Calculated properties

HSE06 run on C12H9BrN2O2S in P-1 finished: calculated lowest direct bandgap = 3.52 eV, calculated SOC-corrected band gap = 3.40 eV
r²SCAN+rVV10 run on La5AlTe4 in I4/m finished: calculated band gap Eg = 0.00 eV
r2SCAN run on Y2RuGa8 in P4/mmm finished: ⟨q_Bader⟩(Y) = 1.50 e, ⟨q_Bader⟩(Ru) = -0.99 e, ⟨q_Bader⟩(Ga) = -0.25 e
r2SCAN run on Y₂Ni₂Ga₇Ge in I4mm finished: ⟨q_Bader⟩(Y) = 1.61 e, ⟨q_Bader⟩(Ni) = -0.72 e, ⟨q_Bader⟩(Ga) = -0.13 e, ⟨q_Bader⟩(Ge) = -0.89 e
r²SCAN+U run on Ca₂CrTaO₆ in P2₁/c finished: convex hull distance ΔE_hull = 0.0 meV atom⁻¹, calculated density = 5.92 g/cc, E_form (SOC) = -3.203 eV atom⁻¹
r2SCAN run on Sc₄Ni₂Sn₅ in P2/m finished: density of states at the Fermi energy = 0.50 per eV per atom
r²SCAN+rVV10 run on Ru₃(CO)₆Cl₆·8H₂O in P1̄ finished: oxygen 2p occupation number per atom = 4.7, normalized first moment of the occupied O 2p projected density of states about the VBM = -7.82 eV, chlorine 3p occupation number per atom = 5.5, normalized first moment of the occupied Cl 3p projected density of states about the VBM = -4.11 eV
r²SCAN+rVV10 run on Nd₂(XeF₂)₅(AsF₆)₆ in C2/m finished: shortest As–F bond length = 1.71 Å, shortest Xe–F bond length = 1.95 Å, shortest Nd–F bond length = 2.33 Å
r2SCAN run on Zr5Sb3Se in P63/mcm finished: single-crystal elastic constant C11 = 205 GPa, single-crystal elastic constant C12 = 88.2 GPa, single-crystal elastic constant C13 = 81.8 GPa, single-crystal elastic constant C33 = 159 GPa, single-crystal elastic constant C44 = 45.8 GPa
r²SCAN+rVV10 run on LaInAs in P4/nmm finished: Re(ε) at 633 nm = 4.7, imaginary part of the dielectric function at 633 nm = 7.1
r2SCAN run on Ti4Mn3Au in P4/mmm finished: titanium 3d occupation number per atom = 2.9, centroid of the occupied Ti 3d PDOS (EF = 0) = -1.88 eV, manganese 3d occupation number per atom = 5.9, centroid of the occupied Mn 3d PDOS (EF = 0) = -1.84 eV, gold 5d occupation number per atom = 9.6, centroid of the occupied Au 5d PDOS (EF = 0) = -5.49 eV
HSE06 run on NaDySe₂ in R3̄m (remark: 4f levels left out) finished: calculated band gap Eg = 2.62 eV